Simulation summary

HSE gives Cl_O in amorphous In-Ga oxide (In:Ga = 2:1) (at an O site originally bonded to Ga at 1.85 Å, Ga at 1.87 Å, In at 2.30 Å, Fermi level at the conduction band minimum, against ½Cl2 and ½O2) (remark: a learned potential made the glass; not checked against measurements; one site in one model; may include the glass's own relaxation) a formation energy (charge +1) of 1.41 eV.
HISS predicts that F interstitial in amorphous InGaZnO4 (at a site where it rests at charge -1 as a fluoride ion, with F bonded to Ga at 1.88 Å, In at 2.49 Å, In at 2.56 Å, Fermi level at the conduction band minimum, against ½F2) (remark: a learned potential made the glass; not checked against measurements; one site in one model) has a formation energy (charge -1) of -3.50 eV.
optB88-vdW//rev-vdW-DF2 predicts that SiHOC(CH3)(CHC(CH3)(O)) adsorbed on Ru(0001) (remark: the same calculation in rev-vdW-DF2 missed its lab check) has a formation energy (against CH4(g), H2O(g), SiH4(g) and H2(g)) of 1.99 eV.
HISS gives a-In-Ga-Zn-O (In:Ga:Zn = 3:2:1) containing an F_i defect (at a site where it rests at charge -1 as a fluoride ion, with F bonded to In at 2.11 Å, Zn at 2.23 Å, In at 2.28 Å, Zn at 2.37 Å, Fermi level at the conduction band minimum, against ½F2) (remark: a learned potential made the glass; not checked against measurements; one site in one model) a formation energy (charge -1) of -3.27 eV.
HISS predicts that near-interface V_O in a SiO2/Si3N4 stack (0.2 Å into the amorphous SiO2 from interface 2, at a site bonded to 2 Si, Fermi level at the VBM of amorphous Si3N4, against O2 molecules) (remark: one site in one model; not checked against measurements) has a formation energy (charge 0) of 4.81 eV.
r²SCAN predicts that Cl on O's site in amorphous In-Ga-Zn oxide (In:Ga:Zn = 1:3:2) (at an O site originally bonded to Ga at 1.82 Å, Zn at 1.99 Å, Zn at 2.00 Å, Zn at 2.02 Å, Fermi level at the conduction band minimum, against ½Cl2 and ½O2) (remark: a learned potential made the glass; not checked against measurements; one site in one model; includes a lasting rearrangement of the glass) has a formation energy (charge -1) of 2.91 eV.
optB88-vdW//rev-vdW-DF2 gives cyclo[CH2CH2CHCHCH] adsorbed on Mo/Si-terminated tetragonal MoSi2(110) (remark: the same calculation in rev-vdW-DF2 missed its lab check) a formation energy (against CH4(g) and H2(g)) of 4.10 eV.
HSE gives N_O in amorphous In-Ga oxide (In:Ga = 3:1) (at an O site originally bonded to Ga at 1.93 Å, In at 2.14 Å, In at 2.16 Å, In at 2.27 Å, Fermi level at the conduction band minimum, against ½N2 and ½O2) (remark: a learned potential made the glass; not checked against measurements, and a related check on crystals missed; a single hole may be bound too weakly; one site in one model) a formation energy (charge 0) of 4.74 eV.
r2SCAN+rVV10//rev-vdW-DF2 predicts that adsorbed Rh(C2H5)(PF3)2 on Rh(111) (remark: the same calculation in rev-vdW-DF2 missed its lab check; some starts fell apart, so it may be short-lived; the slab's lower magnetic state isn't used) has a formation energy (against Rh(s), CH4(g), HF(g), PH3(g) and H2(g)) of -4.70 eV.
r2SCAN+rVV10//rev-vdW-DF2 gives adsorbed CH2NCH2 on Ir(111) (remark: the same calculation in rev-vdW-DF2 missed its lab check) a formation energy (against CH4(g), NH3(g) and H2(g)) of 1.94 eV.
DD-PBE0 predicts that a-In-Ga-Zn-O (In:Ga:Zn = 2:1:1) containing an O_i defect (at a site where it rests at charge 0 as a peroxide ion, with O bonded to Ga at 1.87 Å, In at 2.22 Å, and O bonded to Zn at 2.12 Å, In at 2.13 Å, In at 2.50 Å, Fermi level at the conduction band minimum, against ½O2) (remark: a learned potential made the glass; not checked against measurements, and a related check on crystals missed; one site in one model; includes a lasting rearrangement of the glass) has a formation energy (charge -2) of -1.46 eV.
HISS predicts that interstitial H near the a-SiO2/a-InGaZnO4 interface (model 2) (0.8 Å into the amorphous InGaZnO4 from interface 2, bonded to 1 O at charge +1, bonded to 1 Ga + 1 In at charge -1, Fermi level at the VBM of amorphous InGaZnO4, against H2 molecules) (remark: one site in one model; not checked against measurements) has a formation energy (charge +1) of -3.96 eV.